Compound  System  Functional  Remark  Result
migration of the H atom deeper into Pt at its (111) surface  θ_H = 14.8 nm⁻² (7 atoms/cell), least-bound adatom, IS: lowest on-surface minimum, FS: lowest subsurface minimum at depth ≤ 2.15 Å, rest of the adlayer still adsorbed  BEEF-vdW on rescaled rev-vdW-DF2 geometries  not checked against measurements  overall energy barrier without zero-point correction 0.82 eV
dissociation of adsorbed TiI3 into adsorbed TiI2 and I on Si/Ti-terminated C54 TiSi2(131) (a < b < c setting)  -  RPBE//rev-vdW-DF2  this method puts whole depositions too far uphill  ΔEr (each adsorbed species calculated separately) -0.48 eV